DFT results

Ba11Ir4O24 (space group I4_1/a) by DFT (r2SCAN) -> average Bader charge of Ba 1.60 e, average Bader charge of Ir 2.32 e, average Bader charge of O -1.12 e
NaNb6O15F (space group Amm2) by r2SCAN shifted to the HSE06 gap -> direct absorption edge (α = 1 μm⁻¹) 3.77 eV, theoretical excess of the optical onset over the energy gap 0.75 eV, direct absorption edge (α = 10 μm⁻¹) 3.98 eV, direct optical absorption coefficient α at λ = 589 nm 0.00 per μm, η_max of an ideal 0.5 μm thick solar cell (direct transitions only) 0.3 %
La5Sn2Sb2 (space group Cmce) by r2SCAN+rVV10 -> tin 5p occupation number per atom 2.9, barycentre of the filled part of the Sn 5p band referenced to the Fermi energy -1.81 eV, antimony 5s occupation number per atom 1.5, barycentre of the filled part of the Sb 5s band referenced to the Fermi energy -9.23 eV, antimony 5p occupation number per atom 3.7, barycentre of the filled part of the Sb 5p band referenced to the Fermi energy -2.47 eV
MoRuP2 (space group P6_3/mmc) by DFT (r2SCAN) -> ε″ (interband, 0.5 eV) 75, ε″ (interband, 0.75 eV) 44, ε″ (interband, 1 eV) 31, ε″ (interband, 1.25 eV) 17, ε″ (interband, 1.5 eV) 17, ε″ (interband, 2 eV) 18
Mg2SnS4 (space group Pnma) by DFT (r2SCAN) -> mean atoms-in-molecules (AIM) basin volume for Mg 5.9 Å3, mean atoms-in-molecules (AIM) basin volume for Sn 18.0 Å3, mean atoms-in-molecules (AIM) basin volume for S 30.8 Å3
Sr2MgCuZn2 (space group Ibam) by DFT (r2SCAN) -> ω_p 3.47 eV, rms band velocity at the Fermi level 4.87 ×10⁵ m/s, figure of merit ρ_0λ 21.7 ×10⁻¹⁶ Ω m², ω_p,min 2.26 eV, maximum Drude plasma frequency 4.36 eV, product of resistivity and electron mean free path along the most favourable axis 14.7 ×10⁻¹⁶ Ω m²
Tl4Nd3DyS8 (space group R-3m) by r2SCAN+rVV10 -> E_f -1.7 eV/atom
Ga2S3 (space group R-3m) by hybrid DFT (HSE06) -> theoretical smallest direct band-gap energy E_g,dir 1.44 eV, theoretical E_gap with SO coupling 1.01 eV [observed: Ga2S3 (α, monoclinic, Cc): optical gap 3.44 eV]
AuAsSe (space group Pca2_1) by hybrid DFT (HSE06) -> theoretical band gap 0.7 eV
Ba2LaNb5O15 (space group P4/mbm) by DFT (r2SCAN) -> niobium 4d occupation number per atom 2.6, barycentre of the filled part of the Nb 4d band referenced to the Fermi energy -6.43 eV, oxygen 2p occupation number per atom 4.9, barycentre of the filled part of the O 2p band referenced to the Fermi energy -5.56 eV
HfBe2 (space group P6/mmm) by DFT (r2SCAN) -> Re ε_r at 633 nm wavelength -7.4, ε_2 at 633 nm 13
Au2Bi3 (space group C2/c) by r2SCAN+rVV10 -> Re ε_r at 633 nm wavelength -21, ε_2 at 633 nm 20
C5H4ClN3O2 (space group Pnma) by r2SCAN+rVV10 -> conduction-band density-of-states effective mass 7.0 m_e, CB effective density of states at 300 K 4.7e+20 cm^-3, CB1–CB2 separation 0.00 eV, hole eff. mass 10 m_e, hole density-of-states effective mass 17 m_e, N_v at 300 K 1.7e+21 cm^-3
ordered Nb5Sn1.5Ge1.5 (space group Fmm2) by DFT (r2SCAN) -> lightness (L*) 78, a* 1, b* 3, C*_ab 3
Cr2Ni6Pt (space group C2/m) by DFT (r2SCAN) -> E_f 0.0 eV/atom
Ba2GeSb4S10 (space group P4_2/mbc) by r2SCAN+rVV10 -> splitting of the top two valence bands 0.20 eV